Computed values

Q: What does PET-OMat-S+D3(BJ) (machine-learned potential) give for ZnSr<sub>3</sub>S<sub>4</sub> (P4/mmm, no. 123)?
A: The softest optical mode frequency at q = 0 (negative if unstable) is -164.2 cm^-1.